Calculated properties

Formula  Space group  Case  measured  Theory  Result
LaLuSc2O6  R3  -  -  MACE-MPA-0 (machine-learned potential)  minimum optical phonon frequency ω_min at the Γ point (imaginary modes negative) 76.73 cm^-1
Hf2Ti3O10  R-3m  -  -  SevenNet-l3i5 (machine-learned potential)  minimum optical phonon frequency ω_min at the Γ point (imaginary modes negative) -130.7 cm^-1
SrPtSb  P-6m2  on the lattice of BaPtSb  -  PET-MAD-S 1.6 (machine-learned potential)  minimum optical phonon frequency ω_min at the Γ point (imaginary modes negative) 48.35 cm^-1
CsS2  I4/mmm  -  -  DFT (LDA)  minimum optical phonon frequency ω_min at the Γ point (imaginary modes negative) 117.1 cm^-1
Sn7C  P-43m  under biaxial strain of -4.5% in the (001) plane  -  DFT-PBE  minimum optical phonon frequency ω_min at the Γ point (imaginary modes negative) 26.65 cm^-1
rocksalt ScN  Fm-3m  under biaxial strain of -2.25% in the (001) plane  -  PET-MAD-S 1.6 (machine-learned potential)  minimum optical phonon frequency ω_min at the Γ point (imaginary modes negative) 328.8 cm^-1
Al4TeSeS2  P3m1  -  -  rVV10  minimum optical phonon frequency ω_min at the Γ point (imaginary modes negative) 22.63 cm^-1
SrTiO3  P4mm  -  -  MACE-MPA-0 (machine-learned potential)  minimum optical phonon frequency ω_min at the Γ point (imaginary modes negative) -73.99 cm^-1
SnSi7  P-43m  under biaxial strain of +0.5% in the (001) plane  -  GFN1-xTB (tight binding)  minimum optical phonon frequency ω_min at the Γ point (imaginary modes negative) 72.05 cm^-1
Zn2STe  R3m  uniaxial strain ε = +0.75% along [0001]  -  DFT-r2SCAN  minimum optical phonon frequency ω_min at the Γ point (imaginary modes negative) 55.64 cm^-1
BaSrNb2O6  Fm-3m  -  -  MACE-MPA-0 (machine-learned potential)  minimum optical phonon frequency ω_min at the Γ point (imaginary modes negative) -51.10 cm^-1
SbNbO4  Pnna  -  SbNbO4 (stibiocolumbite, Pna21): refractive index = 2.44 (at 589 nm, middle principal value)  DFT-PBEsol  minimum optical phonon frequency ω_min at the Γ point (imaginary modes negative) -38.27 cm^-1; one-third of the trace of the high-frequency dielectric tensor 6.277; long-wavelength index of refraction (isotropic average) 2.505
Ni3Cu3Sn2  Amm2  -  -  MACE-MPA-0 (machine-learned potential)  minimum optical phonon frequency ω_min at the Γ point (imaginary modes negative) 82.78 cm^-1
2H-SiGe  -  uniaxial strain ε = -3% along [11-20]  -  DFT-PBE  minimum optical phonon frequency ω_min at the Γ point (imaginary modes negative) 70.01 cm^-1
La2CoNiSe6  R-3  -  -  MACE-MPA-0 (machine-learned potential)  minimum optical phonon frequency ω_min at the Γ point (imaginary modes negative) 64.28 cm^-1
tetragonal HfO2  -  -  -  PET-OMAD-S (machine-learned potential)  minimum optical phonon frequency ω_min at the Γ point (imaginary modes negative) 90.34 cm^-1